Computed values

Ga dangling bond with three N back-bonds and added NH2 near the SiO2 interface on the polar faces of GaN, Ga-face GaN(0001)/SiO2, interface no. 1, 0.7 Å on the GaN side
functional: DFT (r2SCAN)
remark: one site in one model; a lower structure may be missing; the passivant also bonds to other atoms; its depth differs with its charge; the same calculation in HSE06 missed its lab check
E(+2/0) − E_V, with E_V of GaN: 0.07 eV